compound	symmetry	method	remark	result
Pt2GaCrO8	Cmmm	r2SCAN meta-GGA	metallic, and in good metals electrons carry most of the heat	bulk over shear modulus 2.46; longitudinal sound speed 6.60 km/s; transverse sound speed 3.39 km/s; mean sound speed 3.79 km/s; Debye temperature 519 K; minimum lattice thermal conductivity 1.6 W/(m K)
C14H20CoN18S2	P-1	r2SCAN+rVV10	-	other spins edge below the valence band top 0.45 eV; other spins edge above the conduction band bottom 1.53 eV
BaAg2ScSe4	I222	r2SCAN+rVV10	-	band centre from the Fermi level (filled shells, Se 4p) -2.06 eV
Ba6IrAu	C2/m	r2SCAN+rVV10	-	electrons per atom (filled shells, Ba 5p) 6.0; band centre from the Fermi level (filled shells, Ba 5p) -14.28 eV; electrons per atom (filled shells, Ir 5d) 8.9; band centre from the Fermi level (filled shells, Ir 5d) -2.05 eV; electrons per atom (filled shells, Au 5d) 9.8; band centre from the Fermi level (filled shells, Au 5d) -4.82 eV
NaTlZrF6	P-31c	r2SCAN meta-GGA	-	hole mass (in the ab plane) 2.5 m_e; hole mass (along c) 1.2 m_e
Eu2TiSbO7	Ima2	r2SCAN meta-GGA	-	field gradient Vzz (Ti) -2.35 ×10²¹ V/m²; field gradient's asymmetry (Ti) 0.46; quadrupole coupling size (Ti) 14.0 MHz; highest NQR line (Ti) 2.94 MHz; field gradient Vzz (Sb) 7.27 ×10²¹ V/m²; field gradient's asymmetry (Sb) 0.20
C4H12N4O6	C2/c	r2SCAN+rVV10	-	computed band gap 3.93 eV
Ti2Mn3Al	P4/mmm	r2SCAN meta-GGA	-	states at the Fermi level per eV per atom of its element (Ti 3d) 0.86; states at the Fermi level per eV per atom of its element (Mn 3d) 0.65; states at the Fermi level per eV per atom of its element (Al 3p) 0.31